compound	system	theory	remark	transition level above valence band of amorphous InGaZnO4 (0/-1) [eV]
O-deficient site (V_O) with added N close to the a-SiO2/a-InGaZnO4 interface	distance from interface 1 into the amorphous InGaZnO4: 1.3 Å	HSE06	one site in one model; the glass itself may hold the carrier; this method missed its lab check	2.16